crystal  symmetry  system  functional  computed smallest direct gap [eV]
YAl3O6  R3, No. 146  under uniaxial strain of -3.6% in the [0001] direction  PBEsol  4.833
KRbPb2O3  R-3m, No. 166  -  HSE06@PBE  2.199